Computed values

SrAg6In6 (Immm) by r2SCAN meta-GGA -> bare Drude plasma energy 4.92 eV, smallest principal Drude plasma energy ħω_p 4.43 eV, lowest plasmon energy 9.77 eV, quasi-static Q_LSPR (−ε1/ε2) at 633 nm 0.88, total solar absorptance of an opaque surface 26 %, luminous transmittance T_lum for a 10 nm thin film 20 %
Hf6Rh7Ga16 (Fm-3m) by r2SCAN meta-GGA -> bare Drude plasma energy 2.57 eV, lowest plasmon energy 17.57 eV, total solar absorptance of an opaque surface 47 %, luminous transmittance T_lum for a 10 nm thin film 20 %, ⟨ε2^inter⟩ (800–2500 nm) 28